Calculated properties

At the r²SCAN level, the recoil ejection of Hf from the surface of reconstructed m-HfO₂(001) (initially bare) with 2.8 per nm² of O→2 Cl substitutions (outward normal kick, Hf site with 4 Hf-O and 2 Hf-Cl bonds to the surface, 3.39 Å down from the uppermost atom, 1.06 nm² surface cell at 0 K) shows a mean length of its Hf-O bonds to the surface (before the kick) of 2.04 Å, a mean length of its Hf-Cl bonds to the surface (before the kick) of 2.59 Å, a Bader charge of the kicked Hf (before the kick) of 2.56 e, a mean Bader charge of the Cl bonded to it (before the kick) of -0.68 e and a mean Bader charge of the O bonded to it (before the kick) of -1.27 e.